Calculated properties

[PBEsol ΔSCF on r2SCAN+rVV10 geometries] bare CoSi2(111), ending in a Si-Co-Si trilayer, surface Co atom (bonded to H and 7 Si; 0.5 Å below the adsorbate-free surface's top heavy atom) beside adsorbed atomic H, coverage 0.91 per nm² (remark: its lab check passed, but had no case like this): Co 2p3/2 relative binding energy (substrate line set to zero) = -0.13 eV